r2SCAN meta-GGA run on Al segregated at the Σ5 (310)[001] symmetric tilt grain boundary in fcc Ir, one solute atom per 0.94 nm² (remark: this method missed its lab check) finished: minimum segregation energy over all sites, relative to a substitutional site in bulk Ir (negative if bound) = -0.18 eV